We ran PBEsol+SOC on the (100) surface of Mn2Fe5Al in I4/mmm (3.9 Å film) (remark: doubtful) and found that its magnetic moment per atom is 1.17 Bohr magnetons per atom.

When a (110)-oriented surface of tetragonal Ti4CoZn3 in P4/mmm, tetragonal (10.7 Å film) is calculated with r²SCAN, the magnetic moment per atom is 0.32 Bohr magnetons per atom.

We ran HSE on a (11-20)-oriented surface of hexagonal MnPtGe in P-6m2, hexagonal (4.2 Å film) and found that its magnetic moment per atom is 1.52 Bohr magnetons per atom.

When a (10-11)-oriented surface of AlB2-type chromium diboride (9.6 Å film) is calculated with HSE (remark: doubtful: the run may have ended in a false, metastable or unconverged electronic or spin state), the magnetic moment per atom is 0.41 Bohr magnetons per atom.

When a (100)-oriented surface of tetragonal NpNi2Ge2 in I4/mmm, tetragonal (4.0 Å film) is calculated with GGA-PBEsol (remark: not the ground state), the magnetic moment per atom is 0.80 Bohr magnetons per atom.

We ran LAK on tetragonal BaSrFe4Se8 in P4/m, tetragonal (remark: not the ground state) and found that its magnetic moment per atom is 0.85 Bohr magnetons per atom.

When a (11-20)-oriented surface of hexagonal UCuGe in P-6m2, hexagonal (10.2 Å film) is calculated with optPBE-vdW, the magnetic moment per atom is 0.89 Bohr magnetons per atom.

When a (0001)-oriented surface of hcp cobalt in P6_3/mmc, hexagonal (6.0 Å film) is calculated with GGA-PBEsol, the magnetic moment per atom is 1.62 Bohr magnetons per atom.

We ran LDA on a 2D slab of rhombohedral MnS2 (manganese disulfide) in R-3m, rhombohedral (1 layer) and found that its magnetic moment per atom is 0.81 Bohr magnetons per atom.

We ran GGA-PBEsol on a (100)-oriented surface of orthorhombic V2HfMoO8 in Cmm2, orthorhombic (9.8 Å film) and found that its magnetic moment per atom is 0.16 Bohr magnetons per atom.

When monoclinic RbKMoCl4Br2 in C2, monoclinic is calculated with LDA, the magnetic moment per atom is 0.22 Bohr magnetons per atom.

We ran r²SCAN+rVV10 on a (010)-oriented surface of monoclinic Ti5V3C2N2 in Cm, monoclinic (10.2 Å film) and found that its magnetic moment per atom is 0.26 Bohr magnetons per atom.

When CoPd2Ni4 in R3m is calculated with GGA-PBEsol, the magnetic moment per atom is 0.70 Bohr magnetons per atom.

When a (10-10)-oriented surface of hexagonal KCoCl3 in P6_3/mmc, hexagonal (5.9 Å film) is calculated with r²SCAN, the magnetic moment per atom is 0.60 Bohr magnetons per atom.

When a (100)-oriented surface of monoclinic Ni5Ge in C2/m, monoclinic (14.7 Å film) is calculated with r²SCAN, the magnetic moment per atom is 0.37 Bohr magnetons per atom.

When tetragonal NdRu2P2 in I4/mmm, tetragonal is calculated with GGA-PBEsol (remark: not the ground state), the magnetic moment per atom is 0.69 Bohr magnetons per atom.

We ran GGA-PBEsol on a (001)-oriented surface of monoclinic Cr2Hf2C3 in C2/m, monoclinic (4.8 Å film) and found that its magnetic moment per atom is 0.23 Bohr magnetons per atom.

We ran WC on MnPd8 in I4/mmm and found that its magnetic moment per atom is 0.54 Bohr magnetons per atom.

When a (110)-oriented surface of tetragonal PtNi5 in P4/mmm, tetragonal (5.5 Å film) is calculated with GGA-PBEsol, the magnetic moment per atom is 0.65 Bohr magnetons per atom.

We ran HSE on a (110)-oriented surface of tetragonal Sc4CoCu3 in P4/mmm, tetragonal (6.7 Å film) and found that its magnetic moment per atom is 0.10 Bohr magnetons per atom.

When the (001) surface of Co2Cu5 in C2/m (7.6 Å film) is calculated with HSE, the magnetic moment per atom is 0.57 Bohr magnetons per atom.

When tetragonal MnFe2F8 in I-42m, tetragonal is calculated with WC (remark: not the ground state; doubtful: the result may owe much to the strain of another method's geometry), the magnetic moment per atom is 1.35 Bohr magnetons per atom.

We ran r²SCAN on the (001) surface of VNbO4 in I41/a (5.1 Å film) and found that its magnetic moment per atom is 0.33 Bohr magnetons per atom.

When orthorhombic ScFe2GeC in Cmcm, orthorhombic is calculated with HSE, the magnetic moment per atom is 1.06 Bohr magnetons per atom.

We ran HSE on a (100)-oriented surface of triclinic CuTa2O6 (copper(II) tantalate) in P-1, triclinic (14.6 Å film) (remark: not the ground state) and found that its magnetic moment per atom is 0.11 Bohr magnetons per atom.

When a (001) slab of CoNi2 (about 12 Å thick ({111} on the underlying cubic axes)) is calculated with r²SCAN, the magnetic moment per atom is 1.12 Bohr magnetons per atom.

We ran PBEsol+SOC on a (100)-oriented surface of tetragonal NdRhSi3 in I4mm, tetragonal (4.2 Å film) and found that its magnetic moment per atom is 0.69 Bohr magnetons per atom.

We ran HSE on tetragonal Co11Pb3Si2 in P4/mmm, tetragonal and found that its magnetic moment per atom is 0.97 Bohr magnetons per atom.

We ran HSE12s on tetragonal Hf2ZrCo3 in P4/mmm, tetragonal (remark: doubtful) and found that its magnetic moment per atom is 0.50 Bohr magnetons per atom.

We ran BLYP+U on monoclinic Mn2As2O7 (manganese(II) pyroarsenate) in C2/m, monoclinic (remark: not the ground state) and found that its magnetic moment per atom is 0.91 Bohr magnetons per atom.

When trigonal SrRuOsO6 in P312, trigonal is calculated with HSE (remark: doubtful), the magnetic moment per atom is 0.00 Bohr magnetons per atom.

We ran rVV10 on a 2D slab of monoclinic AgCrP2S6 (silver chromium thiophosphate) in P2/c, monoclinic (1 layer) (remark: not the ground state) and found that its magnetic moment per atom is 0.30 Bohr magnetons per atom.